Computed values

crystal & symmetry & system & functional & calculated VBM–CBM gap [eV] \\
\hline
Mg₂Y₂LuIn & P3̄m1, no. 164 & -1.5% biaxial strain in the (0001) plane & HSE06 & 0.00 \\
Pb2CdI6 & P-31m & -1.5% biaxial strain in the (0001) plane & rev-vdW-DF2 & 2.22 \\
LuScN₂ & Cmmm, no. 65 & - & HSE06 & 0.83 \\
LaYCN2O2 & P3m1 & at 10 GPa & evGW0@PBEsol & 5.50 \\